Crystal; Space group; Theory; Result
ZrSi2 (zirconium disilicide); #180; r²SCAN; "unscreened Drude ħω_p 4.79 eV; smallest principal value of unscreened ħω_p 4.22 eV; lowest-energy plasmon 18.28 eV; solar absorptance α_s (opaque) 44 %; light transmittance τ_v of a 10 nm layer 19 %; width of the energy range where the principal components of Re ε differ in sign 0.00 eV"
Rb3LaO3; Imma; r²SCAN; "average atomic basin volume of rubidium from Bader analysis 28.4 Å^3; average atomic basin volume of lanthanum from Bader analysis 22.4 Å^3; average atomic basin volume of oxygen from Bader analysis 19.3 Å^3"